Crystal  Space group  Theory  Result
GaCu3Pd4  I4/mmm, no. 139  r2SCAN  magnitude of the Ga quadrupole coupling constant 1.09 MHz; Ga NQR frequency ν_NQR (highest line) 0.544 MHz
PdLaCa2Ba  P4/mmm, no. 123  r2SCAN  magnitude of the Ca quadrupole coupling constant 4.89 MHz; Ca NQR frequency ν_NQR (highest line) 1.05 MHz; electric field gradient V_zz at La -7.80 ×10²¹ V/m²; η of the EFG at La 0.00; magnitude of the La quadrupole coupling constant 38.9 MHz; La NQR frequency ν_NQR (highest line) 8.33 MHz
SnTiSr2O6  C2/m, no. 12  r2SCAN  magnitude of the Ti quadrupole coupling constant 2.02 MHz; Ti NQR frequency ν_NQR (highest line) 0.429 MHz; electric field gradient V_zz at Sn 0.63 ×10²¹ V/m²; η of the EFG at Sn 0.43
AlIn2Pd8  Immm, no. 71  r2SCAN  magnitude of the Al quadrupole coupling constant 6.94 MHz; Al NQR frequency ν_NQR (highest line) 2.04 MHz
AcAlMoO6  P312  r2SCAN  magnitude of the O quadrupole coupling constant 1.61 MHz; O NQR frequency ν_NQR (highest line) 0.464 MHz
Ru3Sc3Ce  R3m, no. 160  r2SCAN  magnitude of the Ru quadrupole coupling constant 167 MHz; Ru NQR frequency ν_NQR (highest line) 49.8 MHz
HfMn4Al  F-43m  r2SCAN  magnitude of the Mn quadrupole coupling constant 32.5 MHz; Mn NQR frequency ν_NQR (highest line) 9.17 MHz; electric field gradient V_zz at Al -0.29 ×10²¹ V/m²; η of the EFG at Al 0.00; magnitude of the Al quadrupole coupling constant 1.03 MHz; Al NQR frequency ν_NQR (highest line) 0.309 MHz
SrPdPt2Ge2  P-3m1  r2SCAN  magnitude of the Pd quadrupole coupling constant 43.3 MHz; Pd NQR frequency ν_NQR (highest line) 13.0 MHz; electric field gradient V_zz at Ge 8.01 ×10²¹ V/m²; η of the EFG at Ge 0.00; magnitude of the Ge quadrupole coupling constant 38.0 MHz; Ge NQR frequency ν_NQR (highest line) 6.33 MHz
Hf6NbBi2  P-62m  r2SCAN  magnitude of the Bi quadrupole coupling constant 16.3 MHz; Bi NQR frequency ν_NQR (highest line) 2.72 MHz
BiCo6Sc12  Im-3, no. 204  r2SCAN  magnitude of the Co quadrupole coupling constant 66.4 MHz; Co NQR frequency ν_NQR (highest line) 14.0 MHz; electric field gradient V_zz at Bi 0.00 ×10²¹ V/m²
Co8NbHf2Sc  R3m, no. 160  r2SCAN  magnitude of the Nb quadrupole coupling constant 11.8 MHz; Nb NQR frequency ν_NQR (highest line) 1.97 MHz
Pu2SrRbI8  P2/m, no. 10  r2SCAN+U  magnitude of the Sr quadrupole coupling constant 27.0 MHz; Sr NQR frequency ν_NQR (highest line) 4.32 MHz
Au4MnHf  C2/m, no. 12  r2SCAN  magnitude of the Mn quadrupole coupling constant 5.94 MHz; Mn NQR frequency ν_NQR (highest line) 1.61 MHz
GaBa4ON3  Pbca, no. 61  r2SCAN  magnitude of the O quadrupole coupling constant 0.933 MHz; O NQR frequency ν_NQR (highest line) 0.261 MHz
La8NSe4S3  R-3m, no. 166  r2SCAN+rVV10  magnitude of the S quadrupole coupling constant 0.610 MHz; S NQR frequency ν_NQR (highest line) 0.321 MHz
double perovskite NbGdSr2O6  -  r2SCAN  magnitude of the Gd quadrupole coupling constant 108 MHz; Gd NQR frequency ν_NQR (highest line) 54.7 MHz; electric field gradient V_zz at Nb 1.53 ×10²¹ V/m²; η of the EFG at Nb 0.73; magnitude of the Nb quadrupole coupling constant 11.9 MHz; Nb NQR frequency ν_NQR (highest line) 1.89 MHz
Mn3Pd4Ge  I4/mmm  r2SCAN  magnitude of the Ge quadrupole coupling constant 4.41 MHz; Ge NQR frequency ν_NQR (highest line) 0.735 MHz
HfGeS  P4/nmm  r2SCAN  magnitude of the Ge quadrupole coupling constant 62.1 MHz; Ge NQR frequency ν_NQR (highest line) 10.4 MHz; electric field gradient V_zz at S -2.52 ×10²¹ V/m²; η of the EFG at S 0.00; magnitude of the S quadrupole coupling constant 4.22 MHz; S NQR frequency ν_NQR (highest line) 2.11 MHz
MnLaCsS3  Cmcm, no. 63  r2SCAN+rVV10  magnitude of the La quadrupole coupling constant 46.2 MHz; La NQR frequency ν_NQR (highest line) 9.85 MHz; electric field gradient V_zz at Mn -4.29 ×10²¹ V/m²; η of the EFG at Mn 0.49; magnitude of the Mn quadrupole coupling constant 34.3 MHz; Mn NQR frequency ν_NQR (highest line) 9.86 MHz
ZnCu2SiSe3S  Cm, no. 8  r2SCAN  magnitude of the Zn quadrupole coupling constant 8.17 MHz; Zn NQR frequency ν_NQR (highest line) 2.45 MHz; electric field gradient V_zz at Si 0.199 ×10²¹ V/m²; η of the EFG at Si 0.86; electric field gradient V_zz at S 9.96 ×10²¹ V/m²; η of the EFG at S 0.42
AlSr3K3P4  P63mc, no. 186  r2SCAN+rVV10  magnitude of the Sr quadrupole coupling constant 34.2 MHz; Sr NQR frequency ν_NQR (highest line) 5.61 MHz; electric field gradient V_zz at Al 0.86 ×10²¹ V/m²; η of the EFG at Al 0.00; magnitude of the Al quadrupole coupling constant 3.04 MHz; Al NQR frequency ν_NQR (highest line) 0.911 MHz
UCaSbO2  I4mm, no. 107  r2SCAN  magnitude of the Sb quadrupole coupling constant 404 MHz; Sb NQR frequency ν_NQR (highest line) 121 MHz; electric field gradient V_zz at O -1.54 ×10²¹ V/m²; η of the EFG at O 0.24; magnitude of the O quadrupole coupling constant 0.955 MHz; O NQR frequency ν_NQR (highest line) 0.283 MHz
ZnRuHfSc  P4mm, no. 99  r2SCAN  magnitude of the Hf quadrupole coupling constant 227 MHz; Hf NQR frequency ν_NQR (highest line) 48.6 MHz; electric field gradient V_zz at Ru 1.98 ×10²¹ V/m²; η of the EFG at Ru 0.00; magnitude of the Ru quadrupole coupling constant 22.0 MHz; Ru NQR frequency ν_NQR (highest line) 6.61 MHz
ZnCs2Te2  Ibam, no. 72  r2SCAN+rVV10  magnitude of the Zn quadrupole coupling constant 2.47 MHz; Zn NQR frequency ν_NQR (highest line) 0.654 MHz; electric field gradient V_zz at Te -21.3 ×10²¹ V/m²; η of the EFG at Te 0.29